When gaseous PdI2 is calculated with r²SCAN-D4//PBE0-D3(BJ), the energy of the triplet relative to the singlet is 3.8 kJ/mol. We ran r²SCAN-D4//ωB97X-D3(BJ) on gaseous PtO(CH3)2 and found that its energy of the triplet relative to the singlet is 12.8 kJ/mol. When gaseous RhHI2 is calculated with r²SCAN-D4//PBE0-D3(BJ) (remark: a ground state's spin is unsure), the energy of the triplet relative to the singlet is -5.6 kJ/mol. We ran r²SCAN-D4//ωB97X-D3(BJ) on gaseous Rh(EtCp)(CO) and found that its energy of the triplet relative to the singlet is 2.0 kJ/mol. When gaseous CI2 is calculated with ωB97M-V//PBE0-D3(BJ), the energy of the triplet relative to the singlet is 34.6 kJ/mol.